{"compound": "C18H36La2O18S6(1-11)", "space_group": "P-1, No. 2", "system": "outermost layer HO (out of CH3O2S), subsurface 2 H, C, CH, O, HOS, CO, CH2OS (out of CH3O2S) and H", "method": "r2SCAN+rVV10", "surface energy [J/m2]": 0.33}
{"compound": "Ti4GeSi7", "space_group": "P-1", "system": "(001) surface, ending in 2 Ti over 2 Si and GeSi", "method": "r2SCAN", "surface energy [J/m2]": 1.83}
{"compound": "ZnO2", "space_group": "Pa-3", "system": "(100) surface, ending in O over Zn", "method": "r2SCAN", "surface energy [J/m2]": 0.80}
{"compound": "intermetallic Zr2Zn(001)", "space_group": "I4/mmm, No. 139", "system": "outermost layer Zr, subsurface Zn", "method": "r2SCAN", "surface energy [J/m2]": 2.05}
{"compound": "platinum germanide (Pt2Ge3)", "space_group": "Pnma, No. 62", "system": "(001) face, outermost layer Ge, subsurface Ge and Ge", "method": "r2SCAN", "surface energy [J/m2]": 1.10}
{"compound": "lanthanum gold silicide (LaAu2Si2)", "space_group": "I4/mmm, No. 139", "system": "(101) face, outermost layer a half layer of La, subsurface Au", "method": "r2SCAN", "surface energy [J/m2]": 1.13}
{"compound": "Zr6CON(100)", "space_group": "P42nm, No. 102", "system": "outermost layer 3 Zr, subsurface CON", "method": "r2SCAN", "surface energy [J/m2]": 2.47}
{"compound": "intermetallic NiIrCuGa(110)", "space_group": "F-43m, No. 216", "system": "outermost layer NiIrCuGa, subsurface NiIrCuGa", "method": "r2SCAN", "surface energy [J/m2]": 1.91}
{"compound": "titanium rhodium antimonide (Ti5RhSb2)", "space_group": "I4/mcm, No. 140", "system": "(101) face, outermost layer Ti, subsurface Sb", "method": "r2SCAN", "surface energy [J/m2]": 1.55}
{"compound": "chalcopyrite AgGaTe2(110)", "system": "outermost layer Te, subsurface AgGa", "method": "r2SCAN+rVV10", "surface energy [J/m2]": 0.40}
{"compound": "KPrSiS4(10-1)", "space_group": "P21, No. 4", "system": "outermost layer Pr, subsurface S", "method": "r2SCAN+rVV10", "surface energy [J/m2]": 0.52}
{"compound": "AgRuO4", "space_group": "I41/a", "system": "(001) surface, ending in 2 O over AgRu, pattern: 1 of 2 that end so", "method": "r2SCAN", "surface energy [J/m2]": 0.27}
{"compound": "iron aluminum fluoride (FeAlF6)", "space_group": "R-3, No. 148", "system": "(10-14) face, outermost layer F, subsurface F and FeAlF2", "method": "r2SCAN+U", "surface energy [J/m2]": 0.96}
{"compound": "NbNiP2", "space_group": "Pnma", "system": "(101) surface, ending in NiP over Ni", "method": "r2SCAN", "surface energy [J/m2]": 1.77}
{"compound": "intermetallic LaAl4(101)", "space_group": "I4/mmm, No. 139", "system": "outermost layer a half layer of La, subsurface Al", "method": "r2SCAN", "surface energy [J/m2]": 0.99}
{"compound": "niobium vanadium selenide (Nb3VSe6)", "space_group": "P6322, No. 182", "system": "(10-10) face, outermost layer a half layer of Nb2Se4, subsurface Nb2VSe4", "method": "r2SCAN", "surface energy [J/m2]": 1.25}